Computed values

Calculations on VCr2MnTe6 (space group R-3) with r2SCAN yield a shear modulus of 25 GPa and a Young's modulus of 64 GPa.